Calculated properties

crystal	space group	functional	remark	net magnetic moment μ [Bohr magnetons per atom]
BiSbF₆	Pmn2₁	r2SCAN	-	0.0
Ba₂Al₆SnTe₁₂	C2	r2SCAN	-	0.0
Fe3AlTe2	P63/mmc	r2SCAN	the magnetic order is undecided	1.2
LiSc₂O₃	P-3m1	r2SCAN	-	0.0
Y3Zr2In3	P63/mcm	r2SCAN	-	0.0
CeTh7O16	Fm-3m	HSE06	-	0.0
LiMgTiF6	P312	r2SCAN	the magnetic order is undecided	0.1
ScNb₄C₄N	I4/mmm	PBEsol	-	0.0
NdCr(BO₃)₂	R-3	r2SCAN	4f moments left out	0.0
CsMg₅ZnAl₅Te₁₄	P1	r2SCAN	-	0.0
CuBe₃AlO₅	R3m	r2SCAN+U	-	0.0
NiNb₂O₆	P4₂/mnm	r2SCAN+U	-	0.0
OsSiS	Pmn2₁	r2SCAN+rVV10	-	0.0
Sc₆Zr₂HC₆O	Fm-3m	PBEsol	-	0.0
TiV₅B₈	P-4m2	r2SCAN	-	0.0
Hg2In3	I-43d	r2SCAN	-	0.0